Simulation summary

| Formula | Space group | Theory | Remark | Elongation of the equilibrium morphology | Degree of flatness of the equilibrium particle shape | Fraction of the Wulff shape covered by the predominant {hkl} family [%] | Area-weighted mean surface energy from the Wulff construction [J/m^2] | Nanoparticle formation energy (size 5 nm) [eV atom⁻¹] | Equilibrium morphology sphericity |
|---|---|---|---|---|---|---|---|---|---|
| Cs3Hf12N16 | P-6 | r2SCAN+rVV10 | with most of the surface rearranged | 1 | 4.23 | 70 | 0.80 | -1.560 | 0.64 |
| Y7InN7 | P4/nmm | DFT (r2SCAN) | - | 1 | 7.33 | 78 | 0.33 | -1.712 | 0.51 |